Calculated properties

| crystal | symmetry | case | theory | VBM depth below vacuum [eV] |
|---|---|---|---|---|
| In2BaTe4 | P4/nbm, No. 125 | (101) surface plane, 13.6 Å slab | LDA | 5.45 |
| CoTeBr | C2/m, No. 12 | 2D slab, 1 monolayer | LDA | 5.24 |
| TiZrSr2O6 | I4/m, No. 87 | (100) surface plane, 5.6 Å slab | r2SCAN | 5.65 |
| SnHg3S4 | I-42m | (100) surface, 6.0 Å film | optB88-vdW | 5.60 |
| BiYO4 | C2/c, No. 15 | (010) surface plane, 5.5 Å slab | r2SCAN | 7.18 |
| Sr2ZnWO6 | I4/m | (100) surface, 11.1 Å film | LDA | 5.49 |
| ScSbO4 | P21/c, No. 14 | (001) surface plane, 7.9 Å slab | LDA | 6.86 |
| GaScO3 | C2/c, No. 15 | (001) surface plane, 5.3 Å slab | r2SCAN | 6.58 |
| InB2P2As | P3m1, No. 156 | (11-20) surface plane, 7.0 Å slab | SCAN+rVV10 | 5.21 |
| InMgCsAs2 | C2/m, No. 12 | (010) surface plane, 8.8 Å slab | HSE06 | 3.97 |
| InGaPAs | Pmm2 | (010) surface, 10.2 Å film | PBEsol | 4.87 |
| CaZn2Sb2 | P-3m1 | (10-11) surface, 13.6 Å film | r2SCAN | 4.01 |
| SrAu2SnSe4 | I222 | (010) surface, 7.9 Å film | PBEsol | 5.39 |
| Sc2CoAs | Amm2 | (110) surface, 7.8 Å film | r2SCAN | 3.81 |
| ZrSeTe | P63mc, No. 186 | 2D slab, 3 monolayers | mBEEF | 5.21 |
| LuSeO3F | P21/m, No. 11 | (010) surface plane, 6.9 Å slab | r2SCAN | 6.95 |